a-In–Ga–Zn–O with cation ratio In:Ga:Zn = 4:1:1, In atom (bonded to 6 O; 3.87 Å from the defect) at an O vacancy holding one H (charge -1; as H on metal; the missing O was bonded to 4 In; nearest metals In at 1.9 Å, In at 1.9 Å, In at 2.2 Å, In at 2.7 Å and In at 3.9 Å) / r2SCAN (remark: not checked against measurements; a learned potential made the glass; it may ionize in a larger cell; metals trap two of the electrons, and in HSE06 such forms are almost never as stable as charge +1; without the cell's charged background, about 0.2 eV higher per unit of positive charge; with the core hole its sign may differ) / initial-state In 1s binding-energy shift (relative to its element's mean in the defect-free film) -0.29 eV / initial-state In 1s binding-energy shift (relative to the same atom without the defect) -0.02 eV
gas-phase ligand exchange between ScH2Cl and AlH3 to form ScH3 and AlH2Cl / CCSD(T)//ωB97X-D3(BJ) (remark: not checked against measurements) / reaction enthalpy at 298 K 71.9 kJ/mol
MoP in P-6m2, free-standing (11-20) nanofilm (thickness 0.65 nm), thickness: 4 atomic layers, adsorbate: O (ordered, top side only), coverage: 5.6 atoms/nm² / PBEsol on rescaled r2SCAN geometries (remark: a lower magnetic state may have been missed; functionals differ widely on its moments) / largest atomic magnetic moment 0.00 μB
wurtzite CdS, space group P6₃mc (No. 186), doped with Ga at 2.78% of the Cd sites (5.5×10^20 cm^-3), periodic impurity array (q = 0), undoped r2SCAN+rVV10 latt. params., w/o SOC / TASK on r2SCAN geometries (remark: the same calculation in HSE06 missed its lab check) / rise of the absorption edge (undoped host with as many electrons in rigid bands) 0.967 eV / optical effective mass (undoped host with as many electrons in rigid bands) 0.396 m_e / unscreened plasma energy (undoped host with as many electrons in rigid bands) 1.39 eV
MgO with a hydroxylated (111) face carrying bridging OH at an areal density of 13.1 nm⁻², C atom (bonded to 2 F, and to O of the surface) of intact adsorbed CF2, coverage 1.09 × 10¹⁴ cm⁻² / r2SCAN ΔSCF on r2SCAN+rVV10 geometries (remark: its lab check passed, but had no case like this; at best metastable, as a reacted form is lower) / core-level C 1s binding energy (from the vacuum level of the adsorbate-free surface, calibrated to one measured line) 291.51 eV
reaction AlH(hfac)* → Al(hfac)* + H* on Ir(111), hfac: hexafluoroacetylacetonate / RPBE//rev-vdW-DF2 (remark: a bond is so stretched that an adsorbate may be little more than its pieces; no saddle was found on the path) / energy of the proposed path's top above the adsorbed reactant 0.16 eV
beta-Ga2O3 in C2/m, V_Ga–In_Ga complex, charge -1, spin 1, on the Ga site with 4 O at a mean 1.84 Å and the Ga site with 6 O at a mean 2.00 Å, about Cs symmetry, nucleus: O with 4 Ga at 1.87 to 2.09 Å, 2.74 Å from the atom with the most spin, mean of 2 alike / DD-PBE0 on HSE06 geometries / isotropic ¹⁷O hyperfine coupling a -2.33 MHz / axial ¹⁷O hyperfine coupling b (A∥ = a + 2b) -2.29 MHz / quadrupole coupling eQVzz/h of ¹⁷O -2.16 MHz / net spin on the atom (in its Voronoi cell) 0.023 electrons
cleavage of the Cd–Te bond by HBr in water for the Cd(OH)(H2O)2-TeH cluster model of CdTe, 1 M pre-complexed etchant, +3 explicit H2O, new metal-ligand bond forms first / ωB97M-V/SMD//B3LYP-D4 (remark: this method missed its lab check; the change with temperature is unreliable; the metal has fewer neighbors than in many solids, so may react far more easily than its film; the metal may hold too few waters; ωB97M-V's barriers on metals are below measured ones) / Gibbs energy barrier at 80 °C (largest rise from the reactants or any minimum reached first) 48.3 kJ/mol / log10 of the Eyring rate per bond in s⁻¹ (80 °C, 1 mol/L of preassociated etchant) 5.7
near-interfacial V_O defect with one Cl atom added, a-SiO2 on a-InGaZnO4, 5.6 Å into the a-SiO2 from interface 1 / r2SCAN (remark: one site in one model; a lower state of another sort isn't counted; not checked against measurements) / passivation reaction energy (negative if exothermic) exchanging atoms with Cl2 molecules (Fermi level at mid-gap of amorphous InGaZnO4) -1.88 eV / passivation reaction energy (negative if exothermic) from HCl, releasing 1/2 H2 (Fermi level at mid-gap of amorphous InGaZnO4) -0.91 eV
shorted metal-ferroelectric-metal structure of Pca2_1 Hf0.5Zr0.5O2(001) with O-terminated IrO2(100) as top and bottom electrodes, 8 cation planes thick, ordered alloy, rutile IrO2 strained to fit the film, abrupt single-domain model, polarization counted from cubic fluorite, with 1/2 O added for each outermost cation at its top interface, polarized toward the top interface, reached by spontaneous reversal from the opposite polarity / r2SCAN+rVV10 (remark: not checked against measurements) / out-of-plane electric field in the film (negative if it opposes the polarization) -5.8 MV/cm
a-In–Ga–Zn–O with cation ratio In:Ga:Zn = 3:2:1, In atom (bonded to 5 O; to 4 O without the defect; 2.45 Å from the defect) at interstitial H (charge +1; as a hydroxyl; nearest metals In at 2.4 Å, In at 2.6 Å, Ga at 3.0 Å, In at 3.1 Å and In at 3.3 Å) / r2SCAN (remark: such values missed their lab check, which had only other elements; a learned potential made the glass) / quadrupole coupling C_Q of ¹¹⁵In -313 MHz / field-gradient asymmetry η 0.74
amorphous In-Ga-O with In:Ga = 3:1, Ga atom (bonded to 4 O; 3.71 Å from the defect) at an O vacancy (charge 0; the missing O was bonded to 3 In and 1 Ga; nearest metals Ga at 1.6 Å, In at 2.0 Å, In at 2.3 Å, In at 2.7 Å and Ga at 3.4 Å) / HSE06 on r2SCAN geometries (remark: such values missed their lab check; a learned potential made the glass; it may ionize in a larger cell) / quadrupole coupling C_Q of ⁷¹Ga -17.8 MHz
silanol-terminated SiO2 (α-cristobalite, (101) face) with 4.9 single ≡Si–OH sites per nm², surface O atom (bonded to H and Si, and to V of the adsorbate; donating an H bond to O; 0.1 Å below the adsorbate-free surface's top heavy atom) beside the adsorbed product of the step O-H* + VCl4 → O-VCl3* + HCl, coverage 0.61 × 10¹⁴ cm⁻² / HSE06 ΔSCF on r2SCAN+rVV10 geometries (remark: its lab check passed, but had no case like this; the product may have lower forms) / core-level O 1s binding energy (from the vacuum level of the adsorbate-free surface, calibrated to one measured line) 539.04 eV / core-level O 1s binding-energy shift (relative to the substrate's own line) 1.08 eV
interstitial F at the coherent interface of C54 TiSi2(001) with O-terminated α-quartz SiO2(0001), one solute atom per 0.59 nm², matched at 1:1 surface cells, rotated by 0.1°, SiO2 strained by -2.9% and -3.4%, with a the shortest axis and c the longest / r2SCAN (remark: not checked against measurements; an idealized interface, with no sites tried inside the SiO2; the fracture surfaces are metastable; the host has moments that may be an artifact; the conductor would break within itself first; the bare oxygen-rich face may have a lower form) / free-surface segregation energy from an interstitial site in bulk TiSi2 (negative if bound) (solute on the TiSi2 fracture surface) -5.58 eV
pristine Mo(100) after an uptake of 7.6 F atoms nm⁻², recoil ejection of F from the surface, F atom 0.01 Å below the topmost atom, with 2 F-Mo bonds to the surface, 6.058 eV recoil along the outward surface normal, 0.79 nm² cell, 0 K, single trajectory / r2SCAN molecular dynamics (remark: the fragment may still share charge with the slab where its flight was stopped) / rise of the F (at 7.08 fs) 0.54 Å / rise of the F (at 15.23 fs) 1.07 Å / rise of the F (at 23.38 fs) 1.51 Å / rise of the F (at 35.24 fs) 2.04 Å
hydroxylated α-Al2O3(0001) (5.1 terminal OH/nm², 5.1 bridging OH/nm²), C atom (bonded to 3 H and C; 2.4 Å above the adsorbate-free surface's top heavy atom) of intact adsorbed acetylacetone (enol), coverage 0.73 × 10¹⁴ cm⁻² / HSE06 ΔSCF on r2SCAN+rVV10 geometries (remark: not checked against measurements; a bond of the surface opens) / core-level C 1s binding-energy shift (relative to C bonded to 3 H and C in gaseous Hacac, 1.49 Å from its heavy neighbour) 0.76 eV
solid Fe2(StBu)2(NO)4, molecular crystal, space group C2/m, Z = 1 in the primitive cell / rev-vdW-DF2 / mean Fe-N bond length 1.643 Å / mean Fe-S bond length 2.207 Å / mean bridged Fe-Fe distance 2.629 Å / shortest intermolecular C-H contact 2.89 Å / shortest intermolecular H-H contact 2.34 Å / shortest intermolecular O-H contact 2.74 Å
a-In–Ga–Zn–O with cation ratio In:Ga:Zn = 2:1:3, O atom (bonded to 2 In and 2 Zn; 3.08 Å from the defect) at an O vacancy holding one H (charge -1; as H on metal; the missing O was bonded to 3 In and 1 Zn; nearest metals In at 2.0 Å, In at 2.1 Å, Zn at 2.4 Å, Zn at 3.2 Å and Zn at 3.2 Å) / r2SCAN (remark: not checked against measurements; a learned potential made the glass; it may ionize in a larger cell; metals trap two of the electrons, and in HSE06 such forms are almost never as stable as charge +1; includes a lasting rearrangement of the glass; without the cell's charged background, about 0.2 eV higher per unit of positive charge; with the core hole its sign may differ) / initial-state O 1s binding-energy shift (relative to its element's mean in the defect-free film) 0.09 eV / initial-state O 1s binding-energy shift (relative to the same atom without the defect) 0.09 eV
two-H O-vacancy complex in a-InGaZnO4 cooled at 3×10¹² K s⁻¹, per-site values, averaged / HISS + transition-state theory with r2SCAN prefactors (remark: a learned potential made the glass; not checked against measurements; in r2SCAN it would probably ionise first at some sites) / log10 of the lowest-barrier hop's rate per second (charge 0, H moves among the metals, at 100 °C) 2.0
interstitial Pd in amorphous HfO2, q = 0, ensemble mean over amorphous models, lowest-energy site in each / PBEsol on r2SCAN geometries (remark: not checked against measurements; a learned potential made the glass; the glass settled further in some cells) / solution energy (against bulk Pd) 1.49 eV / solution energy (against a free Pd atom) -2.95 eV
adsorbed CF2C(OH)CHC(CF3)OH on the Al/Cu-terminated (001) facet of the η2 phase of CuAl (lattice parameters a > c > b) / detailed balance with unit sticking on optB88-vdW//rev-vdW-DF2 (remark: the same calculation in rev-vdW-DF2 missed its lab check on binding energies) / log10 of the desorption rate constant in s⁻¹ (200 °C) -7.7 / log10 of the desorption rate constant in s⁻¹ (300 °C) -2.9 / log10 of the desorption rate constant in s⁻¹ (400 °C) 0.5
Si(OH)3–CH3 + HF (aqueous Si–C cleavage, low-k organosilicate cluster model), plus 2 explicit H2O, etchant conc. 1 M, proceeding associatively / PBE0-D3(BJ)/SMD//B3LYP-D4 (remark: this method missed its lab check) / Gibbs energy of the reactant complex relative to the separated reactants (25 °C) 18.9 kJ/mol / Gibbs energy of the first transition state relative to the separated reactants (Si-F forms and 2 H transfers, 25 °C) 75.5 kJ/mol / Gibbs energy of the intermediate relative to the separated reactants (adduct, 25 °C) 68.5 kJ/mol / Gibbs energy of the second transition state relative to the separated reactants (Si-C breaks and H transfer, 25 °C) 165.8 kJ/mol / Gibbs energy of the product complex relative to the separated reactants (25 °C) -86.9 kJ/mol
(001)-oriented anatase TiO2 after surface hydroxylation (4.7 × 10¹⁴ terminal OH groups/cm²), surface O atom (bonded to Ti, and to Ti of the adsorbate; accepting an H bond from O; 0.1 Å above the adsorbate-free surface's top heavy atom) beside the adsorbed product of the step O-H* + Ti(C5Me5)(OMe)3 → O-Ti(C5Me5)(OMe)2* + MeOH, coverage 0.78 × 10¹⁴ cm⁻² / r2SCAN ΔSCF on r2SCAN+rVV10 geometries (remark: its lab check passed, but had no case like this; the real surface's full reconstruction is left out; the product may have lower forms) / core-level O 1s binding energy (from the vacuum level of the adsorbate-free surface, calibrated to one measured line) 535.64 eV / core-level O 1s binding-energy shift (relative to the substrate's own line) -0.01 eV / initial-state part of the O 1s shift (relative to the substrate's own line) -0.24 eV / final-state (screening) part of the O 1s shift (relative to the substrate's own line) 0.23 eV
a-SiO2 with OH:Si = 1:6 (Si36O75H6 cell), reaction Si-OH + CH3OH → Si-OCH3 + H2O of one molecule with one Si-OH bond, for one reaction site picked to give a low-energy transition state, where O joining 1 H and 1 Si at 121° is displaced from Si bonded to 4 O, breaking a 1.61 Å bond / rev-vdW-DF2 on r2SCAN+rVV10 geometries (remark: barely checked against measurements; the glass is a bond-switching model; probably about 0.2 eV too low, to judge by coupled cluster on molecules; the highest of 2 saddles; includes a lasting rearrangement of the glass) / transition-state energy (relative to the free gas and the empty glass) 0.65 eV
2H-AlN, Hf_Al–Ge_Al complex, charge +1, spin 1/2, about C1 symmetry, nucleus: N with 2 Al at 1.87 to 1.88 Å, 1 Ge at 1.94 Å and 1 Hf at 2.05 Å, 1.94 Å from the atom with the most spin / DD-PBE0 on HSE06 geometries (remark: this charge is never the stable one; the sign means little, as η is near 1) / quadrupole coupling eQVzz/h of ¹⁴N 1.72 MHz
the reaction Cu(cyclo[CH2CH2CHCHCH2CHCHCH])* → Cu* + cyclo[CH2CH2CHCHCH2CHCHCH]* on Al/Cu-terminated θ-CuAl2(101) / harmonic transition-state theory on rev-vdW-DF2 (remark: this method missed its lab check on barriers; the saddle has no imaginary mode on a rigid slab; the surface itself rearranges) / log10 of the forward rate constant in s⁻¹ (200 °C) 6.5 / log10 of the forward rate constant in s⁻¹ (300 °C) 7.4 / log10 of the forward rate constant in s⁻¹ (400 °C) 8.1 / log10 of the backward rate constant in s⁻¹ (300 °C, per site at unit coverages) 7.7
homogeneous gas-phase protolytic reaction between VCl4 and N2H4 producing V(NH2NH)Cl3 and HCl / PBE0-D3(BJ)//ωB97X-D3(BJ) (remark: the same calculation in ωB97M-V missed its lab check on activation energies; the saddle lies below the separated products) / activation enthalpy at 298 K (from separated reactants, doublet path) -34.0 kJ/mol
adsorbate-free Cu(100) surface, ordered monolayer of the carboxylic acid C12H25NO2 (R-COOH → RCOO* + ½ H2, R = 11-aminoundecyl), 2-molecule cell, 4.51 molecules/nm² / rev-vdW-DF2 / number of gauche bonds in the tails 0 per cell / mean number of bonds to the surface 2.5 per molecule / mean bond length from the molecule's O to the surface's Cu 2.03 Å
a-In–Ga–Zn–O with cation ratio In:Ga:Zn = 10:1:1, O atom (bonded to 2 In and 1 Ga at 1.82 to 2.14 Å), pristine, quenched model 5 / LAK on r2SCAN geometries (remark: such values missed their lab check; a learned potential made the glass) / quadrupole coupling C_Q of ¹⁷O 3.16 MHz
rutile TiO2 with 4 interstitial H and 1 Ti vacancy in 16 formula units, lowest arrangement found, stress-free, space group P1, the ideal rutile cell's axes a ≤ b / PBEsol (remark: the same calculation in PBEsol on the r2SCAN+rVV10 structure missed its lab check; the rutile cell can't hold a distortion that may lower it) / optical permittivity along a 6.75 / optical permittivity along b 6.74 / optical permittivity along c 7.87
monoclinic HfO2 in P21/c, F on O's site next to Nb on Hf's site, charge +1, spin 1/2, on the O site with 3 Hf at a mean 2.08 Å, about C1 symmetry / HSE06 / net spin on all the F atoms 0.03 electrons / net spin on all the Hf atoms 0.02 electrons / net spin on all the Nb atoms 0.79 electrons / net spin on all the O atoms 0.16 electrons
ordered AlSb0.125As0.875 in F-43m, Cr_i center, ordered alloy / r2SCAN (remark: a lower state may be missing) / unpaired electrons (charge +2) 4 / unpaired electrons (charge +1) 5 / local moment on the Cr atom (charge +2, in its PAW sphere) 3.37 μB / local moment on the Cr atom (charge +1, in its PAW sphere) 3.54 μB